## CaZn₄Se₄Te (space group Imm2, No. 44), [100]–[010] shear strain: +3%
PBEsol results
lowest optical phonon frequency at Γ (imaginary shown as negative): 21.85 cm-1

## Ga₂AlPAs₂ (space group I4̄m2, No. 119)
PET-OMat-S (machine-learned potential) results
lowest optical phonon frequency at Γ (imaginary shown as negative): 78.76 cm-1
average κ_L at 300 K: 33.69 W/(m·K)
lattice contribution to the thermal conductivity normal to the c axis at 300 K: 37.94 W/(m·K)
isotropic average of the lattice thermal conductivity tensor at 300 K in the absence of isotopic disorder: 34.37 W/(m·K)

## BaLaCu₄ (space group P6/mmm, No. 191), lattice fixed to that of BaLaZn₄
HSE12s results
lowest optical phonon frequency at Γ (imaginary shown as negative): 37.01 cm-1

## ZnIn4P4Se (space group R3m)
PET-OMat-S (machine-learned potential) results
lowest optical phonon frequency at Γ (imaginary shown as negative): 35.85 cm-1